step cyclo[CH(SiCl)CHCHCHCH]* → cyclo[CH(Si)CHCHCHCH]* + Cl* on silicon-terminated HfSi(210) (axes b < c < a) by rev-vdW-DF2 => Cl-Si bond length in the transition state (breaking bond) 2.58 angstrom, TS imaginary mode frequency with a frozen slab (absolute value) 32 cm^-1, Q_ads^TS (Bader, net) -0.69 e, ZPE correction to E_a,fwd 0.00 eV